{"formula": "Al₃Ni₂Sc", "sg": "#194", "case": "substitutional zinc on the nickel site, 1 in 16", "xc": "r2SCAN", "energy of substitution [eV]": 1.22}
{"formula": "SrPd2GaSi", "sg": "P4/nmm", "xc": "LDA", "DOS within ~0.2 eV of E_F [states/eV per atom]": 0.599}
{"formula": "MnGeS₄", "sg": "#12", "case": "2D sheet, 1 layer", "xc": "r2SCAN+rVV10", "ΔH_f [eV/atom]": -0.57}
{"formula": "CaPdIn2", "sg": "Cmcm", "case": "(001) surface, 7.7 Å film", "xc": "MACE-MPA-0 (machine-learned potential)", "surface energy γ [J/m^2]": 0.86}